DFT-PBE predicts that the (001) surface of elemental silver in No. 225 (thickness t = 8.1 Å) has a vacuum work function of 4.00 eV. Experimentally, the (001) surface of Ag (Fm-3m) has a work function of 4.64 eV (fcc, single crystal, (001) face). DFT (LDA) gives a sheet of SiH in P-3m1 (2 layers) an IP of 5.24 eV. DFT (LDA) predicts that the (100) surface of t-zirconium dioxide (thickness t = 5.4 Å) has a surface energy σ of 2.04 J/m2. Experiment gives ZrO2 (tetragonal, P42/nmc) a mean surface energy of 0.9 J/m² (powder, nanostructure, surface enthalpy, nanocrystalline, area from XRD crystallite size, oxide melt solution calorimetry). DFT-PBE predicts that CoNi2Si6 in I4/mmm has a cell volume per atom of 13.1 Å³ per atom.